DFT results

Calculations on Hf3MnIr2 (P4/mmm) with GGA-PBEsol yield a DOS near EF (about ±0.2 eV) of 0.429 states/eV per atom.
With r2SCAN+rVV10, we obtain for the (1 0 0) surface plane of In2LaNi9 (P4/mbm, #127) (thickness t = 8.2 Å) a DOS near EF (about ±0.2 eV) of 0.855 states/eV per atom, a spin polarization near the Fermi level of -50.72 % and a max. atomic spin moment ms of 0.630 μ_B.
Calculations on the (10-11) surface plane of Co4Pd (P-3m1, #164) (thickness t = 8.8 Å) with LDA yield a DOS near EF (about ±0.2 eV) of 1.100 states/eV per atom, a spin polarization near the Fermi level of -70.03 % and a max. atomic spin moment ms of 1.913 μ_B.
Calculations on the (1 0 0) surface plane of GaNi2Ti2 (P4/mbm, #127) (thickness t = 10.0 Å) with GGA-PBEsol yield a DOS near EF (about ±0.2 eV) of 1.058 states/eV per atom.
With r²SCAN, we obtain for Ru5SiTi4 (P4/mmm, #123) a DOS near EF (about ±0.2 eV) of 0.160 states/eV per atom.
Calculations on the (1 0 0) surface plane of Au3Cu7 (C2/m, #12) (thickness t = 13.3 Å) with HSE (remark: doubtful) yield a DOS near EF (about ±0.2 eV) of 0.197 states/eV per atom.
Calculations on the (10-11) surface plane of AlPt6Zn8 (R-3, #148) (thickness t = 11.7 Å) with optPBE-vdW yield a DOS near EF (about ±0.2 eV) of 0.363 states/eV per atom.
With HSE, we obtain for the (100) surface of WPt5 (Cmmm) (5.8 Å film) a DOS near EF (about ±0.2 eV) of 0.577 states/eV per atom.
With vdW-DF2, we obtain for Pd2Sn3Y3 (P-62m, #189) a DOS near EF (about ±0.2 eV) of 0.545 states/eV per atom.
With r²SCAN, we obtain for the (3 1 1) surface plane of L12 FePd3 (thickness t = 4.6 Å) a DOS near EF (about ±0.2 eV) of 0.490 states/eV per atom and a max. atomic spin moment ms of 3.611 μ_B.
Calculations on the (1 0 0) surface plane of DyNi2P2 (I4/mmm, #139) (thickness t = 3.8 Å) with r²SCAN (remark: doubtful: the cell isn't fully relaxed) yield a DOS near EF (about ±0.2 eV) of 0.919 states/eV per atom, a spin polarization near the Fermi level of -55.89 % and a max. atomic spin moment ms of 4.607 μ_B.
Calculations on a (110)-cut slab of InY2Zn (~8 Å thick, outermost In replaced by Cd) with HSE (remark: doubtful) yield a DOS near EF (about ±0.2 eV) of 0.680 states/eV per atom.
Calculations on the (11-20) surface plane of AgBiSn (R-3m, #166) (thickness t = 9.0 Å) with SG4 yield a DOS near EF (about ±0.2 eV) of 0.466 states/eV per atom.
Calculations on the (0 0 1) surface plane of Ge2LaNi (Cmcm, #63) (thickness t = 8.4 Å) with GGA-PBEsol yield a DOS near EF (about ±0.2 eV) of 0.594 states/eV per atom.
Calculations on N2ScTa (P63/mmc, #194) with GGA-PBEsol yield a DOS near EF (about ±0.2 eV) of 0.025 states/eV per atom.
With r²SCAN, we obtain for the (11-20) surface plane of Mg2NiSi (P63/mmc, #194) (thickness t = 8.2 Å) a DOS near EF (about ±0.2 eV) of 0.237 states/eV per atom.
Calculations on the (100) surface of CaMgCu (Pbcm) (11.4 Å film) with HSEsol (remark: doubtful) yield a DOS near EF (about ±0.2 eV) of 0.437 states/eV per atom.
Calculations on Co2Ga2Ge (P-3m1, #164) with WC yield a DOS near EF (about ±0.2 eV) of 0.662 states/eV per atom.
With HSE, we obtain for the (10-10) surface plane of Co3FePd2 (P-3m1, #164) (thickness t = 9.1 Å) a DOS near EF (about ±0.2 eV) of 0.301 states/eV per atom, a spin polarization near the Fermi level of -22.96 % and a max. atomic spin moment ms of 3.186 μ_B.
With GGA-PBEsol, we obtain for a (100)-cut slab of InSeTl (thickness ≈ 11 Å, indices referred to the ordered cell) a DOS near EF (about ±0.2 eV) of 0.151 states/eV per atom.
With vdW-DF-cx, we obtain for CoNi (C2/m, #12) a DOS near EF (about ±0.2 eV) of 1.065 states/eV per atom, a Fermi velocity averaged over the Fermi surface of 2.782 10⁵ m/s, a spin polarization near the Fermi level of -70.71 % and a max. atomic spin moment ms of 1.608 μ_B. Experiment gives CoNi (Fm-3m) an ordered moment of 1.8 μB (for Co, neutron diffraction).
With TM, we obtain for the (0001) surface plane of Ni3Sn-type AlLa3 (P63/mmc, #194) (thickness t = 8.1 Å) a DOS near EF (about ±0.2 eV) of 1.238 states/eV per atom.
Calculations on HfZnZr4 (P4/mmm, #123) with BEEF-vdW yield a DOS near EF (about ±0.2 eV) of 1.334 states/eV per atom.
With HSE12s+SOC, we obtain for IrMg2Si2 (P4/mbm, #127) a DOS near EF (about ±0.2 eV) of 0.121 states/eV per atom.